DFT results

* a (001) superlattice of perovskite SrTiO3 and BaTiO3, 1 and 1 cation planes in turn, stress-free, space group Cm, pseudocubic axes a ≤ b: PBEsol on r²SCAN+rVV10 geometries (remark: not checked against measurements) mean Born dynamical charge of strontium in the a direction 2.56 e, site-averaged b-axis Born effective charge of strontium 2.56 e, mean Z*_cc(Sr) 2.60 e, mean Born dynamical charge of barium in the a direction 2.80 e, site-averaged b-axis Born effective charge of barium 2.80 e, mean Z*_cc(Ba) 2.75 e
* perovskite SrTiO3 with 4 Ba for Sr in 8 formula units, one quasi-random cell, (001) film at +1% biaxial strain, space group Ama2, pseudocubic axes a ≤ b: PBEsol on r²SCAN+rVV10 geometries (remark: not checked against measurements; for one orientation of the dopants) mean Born dynamical charge of strontium in the a direction 2.60 e, site-averaged b-axis Born effective charge of strontium 2.60 e, mean Z*_cc(Sr) 2.56 e, mean Born dynamical charge of barium in the a direction 2.79 e, site-averaged b-axis Born effective charge of barium 2.79 e, mean Z*_cc(Ba) 2.73 e
* SrZrO3 with the perovskite structure, (110) film at +2% biaxial strain, space group Pnma, pseudocubic axes a ≤ b: PBEsol on r²SCAN+rVV10 geometries (remark: not checked against measurements) mean Born dynamical charge of strontium in the a direction 2.50 e, site-averaged b-axis Born effective charge of strontium 2.50 e, mean Z*_cc(Sr) 2.47 e, mean Born dynamical charge of zirconium in the a direction 5.98 e, site-averaged b-axis Born effective charge of zirconium 5.98 e, mean Z*_cc(Zr) 5.88 e
* SrTiO3 with the perovskite structure, (001) film at +1% biaxial strain, space group Ima2, pseudocubic axes a ≤ b: PBEsol on r²SCAN+rVV10 geometries (remark: not checked against measurements) mean Born dynamical charge of strontium in the a direction 2.57 e, site-averaged b-axis Born effective charge of strontium 2.57 e, mean Z*_cc(Sr) 2.52 e, mean Born dynamical charge of titanium in the a direction 6.64 e, site-averaged b-axis Born effective charge of titanium 6.64 e, mean Z*_cc(Ti) 7.20 e
* Ruddlesden-Popper-type Sr5Ti4O13, (001) film at -1% biaxial strain, space group Ccce, the ideal Ruddlesden-Popper cell's axes a ≤ b: PBEsol on r²SCAN+rVV10 geometries (remark: not checked against measurements) mean Born dynamical charge of strontium in the a direction 2.48 e, site-averaged b-axis Born effective charge of strontium 2.48 e, mean Z*_cc(Sr) 2.66 e, mean Born dynamical charge of titanium in the a direction 7.26 e, site-averaged b-axis Born effective charge of titanium 7.26 e, mean Z*_cc(Ti) 6.26 e
* Hf-substituted perovskite SrTiO3 (1 Hf on Ti sites per 4 formula units), (111) film at +2% biaxial strain, space group P1, pseudocubic axes a ≤ b ≤ c: PBEsol on r²SCAN+rVV10 geometries (remark: not checked against measurements; for one orientation of the dopants) mean Born dynamical charge of strontium in the a direction 2.52 e, site-averaged b-axis Born effective charge of strontium 2.53 e, mean Z*_cc(Sr) 2.57 e, mean Born dynamical charge of hafnium in the a direction 6.40 e, site-averaged b-axis Born effective charge of hafnium 6.38 e, mean Z*_cc(Hf) 6.42 e
* SrTiO3 perovskite (1 Al replacing Ti, 1 H interstitial, 4-f.u. cell), lowest arrangement found, stress-free, space group P1, pseudocubic axes a ≤ b ≤ c: PBEsol on r²SCAN+rVV10 geometries (remark: not checked against measurements) mean Born dynamical charge of strontium in the a direction 2.55 e, site-averaged b-axis Born effective charge of strontium 2.54 e, mean Z*_cc(Sr) 2.62 e, mean Born dynamical charge of titanium in the a direction 6.18 e, site-averaged b-axis Born effective charge of titanium 6.53 e, mean Z*_cc(Ti) 5.93 e
* Ruddlesden-Popper-type Sr3Ti2O7 with zirconium substituting for 1 of the titanium atoms in 2 formula units, stress-free, space group C2, the ideal Ruddlesden-Popper cell's axes a ≤ b: PBEsol on r²SCAN+rVV10 geometries (remark: not checked against measurements) mean Born dynamical charge of strontium in the a direction 2.42 e, site-averaged b-axis Born effective charge of strontium 2.42 e, mean Z*_cc(Sr) 2.71 e, mean Born dynamical charge of zirconium in the a direction 6.43 e, site-averaged b-axis Born effective charge of zirconium 6.44 e, mean Z*_cc(Zr) 5.53 e
* perovskite SrTiO3 with 1 Zr for Ti in 4 formula units, (001) film at -3% biaxial strain, space group P4, pseudocubic axes a ≤ b: PBEsol on r²SCAN+rVV10 geometries (remark: not checked against measurements; for one orientation of the dopants) mean Born dynamical charge of strontium in the a direction 2.47 e, site-averaged b-axis Born effective charge of strontium 2.47 e, mean Z*_cc(Sr) 2.67 e, mean Born dynamical charge of zirconium in the a direction 6.51 e, site-averaged b-axis Born effective charge of zirconium 6.51 e, mean Z*_cc(Zr) 6.17 e
* Ca-substituted perovskite SrTiO3 (4 Ca on Sr sites per 8 formula units), one quasi-random cell, (110) film at +2% biaxial strain, space group P1, pseudocubic axes a ≤ b: PBEsol on r²SCAN+rVV10 geometries (remark: not checked against measurements; for one orientation of the dopants) mean Born dynamical charge of strontium in the a direction 2.52 e, site-averaged b-axis Born effective charge of strontium 2.64 e, mean Z*_cc(Sr) 2.51 e, mean Born dynamical charge of calcium in the a direction 2.51 e, site-averaged b-axis Born effective charge of calcium 2.49 e, mean Z*_cc(Ca) 2.60 e
* SrHfO3 with the perovskite structure, (111) film at -2% biaxial strain, space group P21/c, pseudocubic axes a ≤ b ≤ c: PBEsol on r²SCAN+rVV10 geometries (remark: not checked against measurements) mean Born dynamical charge of strontium in the a direction 2.47 e, site-averaged b-axis Born effective charge of strontium 2.52 e, mean Z*_cc(Sr) 2.52 e, mean Born dynamical charge of hafnium in the a direction 5.75 e, site-averaged b-axis Born effective charge of hafnium 5.71 e, mean Z*_cc(Hf) 5.71 e
* SrTiO3 with the perovskite structure, (110) film clamped to the lattice of BaSnO3, space group Cc, pseudocubic axes a ≤ b: PBEsol on r²SCAN+rVV10 geometries (remark: not checked against measurements) mean Born dynamical charge of strontium in the a direction 2.53 e, site-averaged b-axis Born effective charge of strontium 2.53 e, mean Z*_cc(Sr) 2.63 e, mean Born dynamical charge of titanium in the a direction 6.00 e, site-averaged b-axis Born effective charge of titanium 6.00 e, mean Z*_cc(Ti) 5.17 e
* periodic (110) heterostructure of alternating SrTiO3 and BaZrO3 perovskite layers, 2 and 2 cation planes in turn, stress-free, space group P2, pseudocubic axes a ≤ b: PBEsol on r²SCAN+rVV10 geometries (remark: not checked against measurements; its symmetry isn't settled) mean Born dynamical charge of strontium in the a direction 2.53 e, site-averaged b-axis Born effective charge of strontium 2.55 e, mean Z*_cc(Sr) 2.60 e, mean Born dynamical charge of barium in the a direction 2.72 e, site-averaged b-axis Born effective charge of barium 2.75 e, mean Z*_cc(Ba) 2.81 e
* SrTiO3 with the perovskite structure, (001) film clamped to the lattice of SrMoO3, space group Ima2, pseudocubic axes a ≤ b: PBEsol on r²SCAN+rVV10 geometries (remark: not checked against measurements) mean Born dynamical charge of strontium in the a direction 2.58 e, site-averaged b-axis Born effective charge of strontium 2.58 e, mean Z*_cc(Sr) 2.51 e, mean Born dynamical charge of titanium in the a direction 6.33 e, site-averaged b-axis Born effective charge of titanium 6.33 e, mean Z*_cc(Ti) 7.13 e
* rocksalt-structured SrO/BaO superlattice with (110) interfaces, 2 and 1 cation planes in turn, stress-free, space group Immm, pseudocubic axes a ≤ b: PBEsol on r²SCAN+rVV10 geometries (remark: not checked against measurements) mean Born dynamical charge of strontium in the a direction 2.48 e, site-averaged b-axis Born effective charge of strontium 2.48 e, mean Z*_cc(Sr) 2.41 e, mean Born dynamical charge of barium in the a direction 2.70 e, site-averaged b-axis Born effective charge of barium 2.70 e, mean Z*_cc(Ba) 2.90 e